Calculated properties

crystal & case & functional & remark & result \\
\hline
hydrogen-terminated silicon (111) with one Si-H bond per top-layer atom & etch step (*Si)3Si• + CF3I(g) → (*Si)3SiI + CF3(g) (the dangling bond taking I from CF3I), simulation cell of 1.15 nm² & rev-vdW-DF2//r²SCAN+rVV10 & not checked against measurements & adsorption energy before reaction (negative if bound) -0.34 eV; reaction energy (from the separated reactants to the separated products) -0.63 eV; reaction energy (from the separated reactants to the adsorbed products, before desorption) -0.78 eV; desorption energy of the gaseous product 0.15 eV \\
amorphous SiO$_{2}$ with 4.1 OH/nm² & reaction O-H* + MoF6 → O-MoF5* + HF at a full inhibitor layer of bis(dimethylamino)dimethylsilane (bound by SiMe2(NMe2)2 + H* → SiC4H12N* + C2H7N; 2.1 per nm²), supercell area 1.45 nm², p$_{gas}$ = 10 Pa & transition-state theory on r²SCAN+rVV10 & not checked against measurements; one patch of a glass that a learned potential made; the slab has a lower form; with estimated vibrations & Arrhenius activation energy of the reaction from the adsorbed state (400 °C) 1.10 eV; log10 of the prefactor of the reaction from the adsorbed state in s⁻¹ (400 °C) 10.9; log10 of the rate constant of the reaction from the adsorbed state in s⁻¹ (400 °C) 2.7; log10 of the reverse rate constant in s⁻¹ (400 °C) 11.3; log10 of the reaction probability per collision (400 °C) -9.0 \\
Si$_{36}$F$_{8}$O$_{68}$ model of FSG (SiOF) containing 7 atom % F & reaction Si-O + HCl → Si-Cl + H-O of one molecule with one Si-O bond, single 1.62 Å bond picked for low TS energy, attacked Si 4-fold coordinated by O, leaving O 2-fold coordinated by Si, bond angle at that O 131° & r²SCAN+rVV10 & this method missed its lab check on reaction energies; the glass is a bond-switching model & free energy of reaction (each gas at 1 bar, 25 °C) 1.26 eV; free energy of reaction (each gas at 1 bar, 400 °C) 1.82 eV; free energy of reaction (each gas at 1 bar, 900 °C) 2.54 eV \\
amorphous HfO$_{2}$ with 6.7 OH groups/nm² & Al atom (bonded to 3 C, and to O of the surface) of intact adsorbed AlEt3, 0.84 nm⁻² coverage & r²SCAN+rVV10 & one small patch, and a learned potential made the glass & bond length Al-C 2.00 Å; bond length Al-O (to the surface) 1.89 Å; height above the adsorbate-free surface's top heavy atom 0.3 Å \\